First-principles data

* Al2RhTa [P4/mmm]: r2SCAN+SOC atomic volume 15 Å^3/atom
* Cu5Ge2Mn [Amm2]: SevenNet-0 (machine-learned potential) (remark: not the ground state) atomic volume 13 Å^3/atom